Computed values

compound & space group & case & method & remark & E$_{f}$ [eV atom⁻¹] \\
\hline
Fe$_{2}$InS$_{2}$ & I4/mmm & - & vdW-DF2 & doubtful: it includes the strain energy of another functional's geometry & -0.2 \\
ordered RbAlAs$_{0.5}$P$_{0.5}$ & P2/m & 1 + 1 superlattice & r²SCAN & - & -0.6 \\
ordered LiLuPdSi$_{0.5}$Ge$_{0.5}$ & P3m1 & 3 + 3 superlattice & TPSS & doubtful: it includes the strain energy of another functional's geometry & -0.8 \\
BeHgSiGeAs$_{4}$ & I-4 & 1 + 1 superlattice & r²SCAN & - & -0.1 \\
TiMnCoGa & F-43m & - & mBEEF & doubtful: it includes the strain energy of another functional's geometry & -0.3 \\
SrNiRuSiGe & Imm2 & 1 + 1 superlattice & r²SCAN & - & -0.6 \\
antifluorite magnesium methanide & - & - & r²SCAN & - & 0.1 \\
Hf$_{3}$Zr$_{3}$PtPd & R3 & 1 + 1 superlattice & r2SCAN+rVV10 & doubtful: it includes the strain energy of another functional's geometry & -0.4 \\
V$_{6}$GaNi & Pm-3 & 1 + 1 superlattice & RPA@PBEsol & doubtful: it includes the strain energy of another functional's geometry & -0.2 \\
MgCoPtIn & P4/mmm & 1 + 1 superlattice & r²SCAN & - & -0.3 \\
TiNiGeSi & Pm & - & LDA & doubtful: it includes the strain energy of another functional's geometry & -0.5 \\
ordered Hf$_{1.5}$Ti$_{1.5}$Al & Pmm2 & 1 + 1 superlattice & r²SCAN & - & -0.2 \\
LaAg$_{2}$Al$_{2}$ & I4/mmm & - & LDA & doubtful: it includes the strain energy of another functional's geometry & -0.4 \\
Zr2Fe & I4/mmm & - & MACE-MPA-0 (machine-learned potential) & - & -0.1 \\
TlRbLi2Te2 & P4mm & - & MACE-MPA-0 (machine-learned potential) & - & -0.9 \\
BaSrGa6Al2 & Pmn21 & 2 + 2 superlattice & MACE-MPA-0 (machine-learned potential) & - & -0.4 \\